{"compound": "MgAlInTiN4", "space_group": "No. 156", "system": "neutral missing Mg atom (v_{Mg}), 32-atom cell, from the pure elements", "method": "SCAN", "remark": "doubtful: it includes the strain energy of another functional's geometry", "formation energy [eV]": 5.30}
{"compound": "β-GaAlO3", "space_group": "No. 12", "system": "neutral missing Ga atom (v_{Ga}), 30-atom cell, from the pure elements", "method": "revPBE", "remark": "doubtful: it includes the strain energy of another functional's geometry", "formation energy [eV]": 9.21}
{"compound": "Si2Ge5C", "space_group": "No. 156", "system": "neutral missing C atom (v_{C}), 32-atom cell, from the pure elements", "method": "DFT (PBE)", "remark": "doubtful: it includes the strain energy of another functional's geometry", "formation energy [eV]": -1.11}
{"compound": "BaTiO3 (barium titanate)", "space_group": "No. 6", "system": "neutral Li interstitial (Li_{i}), 30-atom cell, from the pure elements", "method": "DFT-LDA", "remark": "doubtful: it includes the strain energy of another functional's geometry", "formation energy [eV]": 0.34}
{"compound": "BaAg2SnSe4", "space_group": "No. 23", "system": "neutral missing Ba atom (v_{Ba}), 32-atom cell, from the pure elements", "method": "SCAN", "remark": "doubtful: it includes the strain energy of another functional's geometry", "formation energy [eV]": 6.20}
{"compound": "Li3Mg2", "space_group": "No. 2", "system": "neutral missing Li atom (v_{Li}) (next to 10 Li and 4 Mg), 35-atom cell, Li-rich", "method": "PET-OMat-S (machine-learned potential)", "formation energy [eV]": 0.65}
{"compound": "PbSi2Ge3", "space_group": "No. 156", "system": "neutral Ge on the Pb site (Ge_{Pb}), 24-atom cell, from the pure elements", "method": "AM05", "remark": "doubtful: it includes the strain energy of another functional's geometry", "formation energy [eV]": -0.59}
{"compound": "Na2MnCoAs2", "space_group": "No. 115", "system": "neutral missing Co atom (v_{Co}), 24-atom cell, from the pure elements", "method": "MACE-MPA-0 (machine-learned potential)", "formation energy [eV]": 0.85}
{"compound": "GaAl3As4", "space_group": "No. 6", "system": "neutral missing As atom (v_{As}) (site 7 of 8), 32-atom cell, from the pure elements", "method": "DFT (PBE)", "formation energy [eV]": 3.77}
{"compound": "ScAl3N4", "space_group": "Pm-3m", "system": "neutral N vacancy (next to 6 Al), 32-atom cell, from the pure elements", "method": "r2SCAN meta-GGA", "formation energy [eV]": 6.16}
{"compound": "HfZrCN", "space_group": "No. 160", "system": "neutral N self-interstitial (N_{i}), 28-atom cell, from the pure elements", "method": "MACE-MPA-0 (machine-learned potential)", "formation energy [eV]": 2.13}
{"compound": "GaAlP2", "space_group": "R3m", "system": "neutral Ga-on-P antisite (next to 1 Al and 3 Ga), 28-atom cell, from the pure elements", "method": "DFT (PBEsol)", "formation energy [eV]": 2.98}
{"compound": "Pb2MoWO8", "space_group": "No. 82", "system": "neutral H interstitial (H_{i}), 24-atom cell, from the pure elements", "method": "DFT (PBEsol)", "formation energy [eV]": 0.95}
{"compound": "Cd3ZnS2Te2", "space_group": "No. 35", "system": "neutral missing Cd atom (v_{Cd}) (site 1 of 2), 32-atom cell, from the pure elements", "method": "r²SCAN+D3(BJ)-ATM+SOC", "remark": "doubtful: it includes the strain energy of another functional's geometry", "formation energy [eV]": 2.73}
{"compound": "Ga2Al3P5", "space_group": "Imm2", "system": "neutral Ga-on-Al antisite (site 1 of 2), 30-atom cell, from the pure elements", "method": "DFT (PBE)", "remark": "doubtful: it includes the strain energy of another functional's geometry", "formation energy [eV]": 0.41}
{"compound": "SnGe2", "space_group": "No. 156", "system": "neutral missing Ge atom (v_{Ge}) (next to 4 Ge), 24-atom cell, Ge-rich", "method": "SCAN", "remark": "doubtful: it includes the strain energy of another functional's geometry", "formation energy [eV]": 1.98}
{"compound": "GeSiO4", "space_group": "No. 5", "system": "neutral missing Si atom (v_{Si}), 36-atom cell, from the pure elements", "method": "r2SCAN meta-GGA", "formation energy [eV]": 15.26}
{"compound": "B20 CoSi", "space_group": "P213", "system": "neutral Si vacancy, 32-atom cell, Si-rich", "method": "PET-OMat-S (machine-learned potential)", "formation energy [eV]": 2.05}
{"compound": "hexagonal close-packed aluminum", "system": "neutral vacancy (v_{Al}), under -2.4% of biaxial strain in the (0001) plane, 36-atom cell, from the pure elements", "method": "EAM (force field)", "formation energy [eV]": 0.77, "measured": "Al (Fm-3m): vacancy formation energy 0.7 eV"}
{"compound": "GaBS2", "space_group": "No. 187", "system": "neutral missing B atom (v_{B}), 32-atom cell, from the pure elements", "method": "MACE-MPA-0 (machine-learned potential)", "remark": "doubtful: it includes the strain energy of another functional's geometry", "formation energy [eV]": 2.10}
{"compound": "GeSi2N4", "space_group": "No. 122", "system": "neutral H interstitial (H_{i}), 28-atom cell, from the pure elements", "method": "PBE+D3(BJ)", "remark": "doubtful: it includes the strain energy of another functional's geometry", "formation energy [eV]": 2.13}
{"compound": "Hg2SSe", "space_group": "P-4m2", "system": "neutral Hg vacancy, 32-atom cell, from the pure elements", "method": "SCAN", "remark": "doubtful: it includes the strain energy of another functional's geometry", "formation energy [eV]": 1.80}
{"compound": "GeBiSbTe4", "space_group": "No. 160", "system": "neutral missing Bi atom (v_{Bi}), 28-atom cell, from the pure elements", "method": "DFT-LDA", "remark": "doubtful: it includes the strain energy of another functional's geometry", "formation energy [eV]": 2.45}
{"compound": "La2Ti2O7", "space_group": "Cmc21", "system": "neutral F interstitial, 44-atom cell, from the pure elements", "method": "SevenNet-0 (machine-learned potential)", "formation energy [eV]": -1.52}